DFT results

r2SCAN+rVV10 predicts that the etch step (*O)2SiF2 + HF(g) + HF(g) → (*O)SiF3 + *OH + HF(g) (HF breaking the Si-O back bond, with a second HF as the proton's relay; once the site has reacted with 1 HF) on amorphous SiO2 with 1.4 free OH per nm² (at the Si that starts bonded to F at 1.58, F at 1.58, O at 1.59 and O at 1.60 Å, whose 1.60 Å bond breaks, 1.45 nm² cell) (remark: one patch of a glass that a learned potential made; one site of one small amorphous model; the surface is metastable, as it has a lower form) has a ΔE_ZPE of the transition state vs. separated reactants of 0.07 eV and a change in zero-point energy from isolated reactants to isolated products of 0.08 eV.